First-principles data

When Ti6Fe5Pt (Cmmm) is calculated with DFT (r2SCAN), the net magnetization is 0.18 T and the P(EF) is -5 %. We ran DFT (r2SCAN) on NbNiIr2 (P4/mmm) and found that its net magnetization is 0.15 T and its P(EF) is -25 %. We ran DFT (r2SCAN) on NaAgC₂O₆ (R3̄, No. 148) and found that its net magnetization is 0.21 T. We ran DFT (r2SCAN) on GdScV2O8 (I-4m2) and found that its net magnetization is 0.53 T. We ran r2SCAN+U on Cu3Mo4O12 (R-3) and found that its net magnetization is 0.17 T. We ran DFT (r2SCAN) on Np₂NiCsS₄ (Cmcm, No. 63) and found that its net magnetization is 0.41 T and its P(EF) is 100 %. When Ni₂Ti₃Zr (C2/m, No. 12) is calculated with DFT (r2SCAN), the net magnetization is 0.052 T and the P(EF) is 3 %. We ran r2SCAN+U+rVV10 on NiCsSbCl₆ (P312, No. 149) and found that its net magnetization is 0.080 T.